{"formula": "NaLaTi2O6", "sg": "R3, no. 146", "xc": "GGA-PBEsol", "ΔEf [eV/atom]": -3.1}
{"formula": "HfRh5", "sg": "Cmmm", "case": "-1.5% biaxial strain in the (100) plane", "xc": "r²SCAN", "longest Hf–X distance (X = first-shell neighbor) [Å]": 2.758, "(100) out-of-plane strain [%]": 1.559}
{"formula": "Cd2Zn2SeTe3", "sg": "P-4m2, no. 115", "xc": "GW (G0W0 from HSE06)", "calculated bandgap energy [eV]": 1.9}
{"formula": "HfGeN2O", "sg": "I4mm, no. 107", "xc": "LDA", "calculated bandgap energy [eV]": 0.2}
{"formula": "La2Zn6SiGe", "sg": "Amm2", "xc": "HSE", "D(E) averaged from about 0.2 eV below to about 0.2 eV above EF [states/eV per atom]": 0.193}
{"formula": "ZrCo2SiGe", "sg": "I4mm, no. 107", "xc": "GGA-PBEsol", "average volume per atom [Å³/atom]": 14}
{"formula": "In2SnSTe2", "sg": "P3m1", "xc": "MACE-MPA-0 (machine-learned potential)", "C44 [GPa]": 17.63, "Poisson's ratio (Hill)": 0.333, "vL (polycrystal) [km s⁻¹]": 3.101, "transverse sound velocity vt of the polycrystalline aggregate [km s⁻¹]": 1.551, "Debye temperature from elastic constants [K]": 168.9}
{"formula": "Zr2PdAuGa2", "sg": "P3m1, no. 156", "case": "P3m1-ordered, unlike-pair fraction 50%", "xc": "GGA-PBEsol", "mass density [g/cm3]": 10.04, "mean nearest-neighbor separation [Å]": 2.690}